First-principles data

We ran HSE06 with spin-orbit coupling where it matters, at 300 K on Ca2Sb2O7 in Fd-3m and found that its m*_DOS,e (HSE06) is 0.30 m₀.